First-principles data

Calculations on MgO6Ta2 in P4_2/mnm, #136 (-1.5% biaxial strain in the (001) plane) with HSE06 yield a CBM effective mass of 1.36 m₀.
With r²SCAN+D4, we obtain for Ba3CaS4 in Pmma, #51 (remark: doubtful: it includes the strain energy of another functional's geometry) a formation energy from the elements of -2.42 eV atom⁻¹.
With PBEsol, we obtain for Mn2PdNiSb2 in R3m (+2% biaxial strain in the (0001) plane, other dimensions held) a magnetic moment of 1.34 μB per atom.
With LAK, we obtain for AlRh2Ti in Fm-3m, #225 a volume per atom of 14.5 Å³/atom.
With LDA, we obtain for AgC4N3 in Ima2, #46 (at 4 GPa) a theoretical direct band gap of 3.207 eV.
With HSE06, we obtain for Ti2TaSn in P42/mmc a volume per atom of 18.0 Å³/atom.
With LDA, we obtain for Pt2Se3TaTe3 in Cm, #8 (at 4 GPa) a density of states within about 0.2 eV of the Fermi energy of 0.501 states/eV per atom.
With HSE06, we obtain for Sc2MnAgC in P4/mmm (remark: not the ground state) a magnetic moment of 0.61 μB per atom.
With MACE-MPA-0 (machine-learned potential), we obtain for AsAu2PS8 in P-4, #81 a stiffness matrix element C44 of 4.67 GPa, a VRH Poisson's ratio of 0.282, a polycrystalline P-wave velocity of 2.553 km/s, a S-wave velocity of the polycrystalline material of 1.406 km/s and an elastic Debye temperature θ_D of 163.6 K.
Calculations on Co7Pt in P-6m2, #187 with RPA@PBEsol (remark: doubtful: it includes the strain energy of another functional's geometry) yield a formation energy from the elements of -0.06 eV atom⁻¹.
With Stillinger-Weber (force field), we obtain for Hg4S3Te in Pm a G_VRH of 20.32 GPa, an isotropic Young's modulus in the Voigt–Reuss–Hill (VRH) scheme of 54.80 GPa, a VRH Poisson's ratio of 0.349, a polycrystalline P-wave velocity of 3.329 km/s, a S-wave velocity of the polycrystalline material of 1.604 km/s and an elastic Debye temperature θ_D of 179.0 K.
Calculations on Ac2KOsSe6 in Fm-3m, #225 with r²SCAN yield a magnetic moment of 0.30 μB per atom.
Calculations on C2GaMo4Pb in P-6m2, #187 with PBEsol yield a volume per atom of 14.1 Å³/atom.
Calculations on Lu2ZnPtO6 in C2/m with LDA yield a theoretical VBM–CBM gap of 1.77 eV.
Calculations on BiGaNi2O6 in R3, #146 with LDA yield a density of states within about 0.2 eV of the Fermi energy of 0.277 states/eV per atom, a spin polarization around the Fermi energy of -72.60 % and a maximum atom-resolved spin moment of 1.326 Bohr magnetons.
Calculations on C4SiTa2W in P3m1, #156 with r²SCAN yield a lattice parameter a of 3.254 Å, a lattice parameter c of 11.24 Å, a calculated density of 10.02 g/cm^3, an average distance from each atom to its closest neighbor of 1.979 Å, a minimum first-shell distance around Si of 1.905 Å and a maximum distance from Si to its first-shell neighbors of 1.961 Å.
Calculations on Mo5Ta2 in C2/m, #12 with OFR2 yield a formation energy from the elements of -0.14 eV atom⁻¹.
Calculations on Al2B2Mn3 in Cmmm, #65 (no spin) with HISS yield a density of states within about 0.4 eV of the Fermi energy of 0.294 states/eV per atom.
Calculations on MgO3Zn2 in I-4m2, #119 (+2% biaxial strain in the (110) plane, other dimensions held) with PBEsol (remark: without LO-TO splitting) yield an ω_max(Γ) of 553 cm^-1.
Calculations on Nb2O6Sc in P2_1, #4 (-1% uniaxial strain along [100]) with PBEsol yield a volume per atom of 11.7 Å³/atom.
With HSE06, we obtain for Cu2GeTe3 in Cc, #9 (remark: doubtful) a theoretical VBM–CBM gap of 0.31 eV.
Calculations on Rb2PbTe2 in Ibam with HSE06 (remark: doubtful) yield a CBM effective mass of 0.91 m₀.
Calculations on Cs2InBr5 in P4/mmm with PET-OMat-S (machine-learned potential) yield a B_0 of 9 GPa.
With MACE-MPA-0 (machine-learned potential), we obtain for PtAuO2 in P2/m a formation energy from the elements of -0.32 eV atom⁻¹.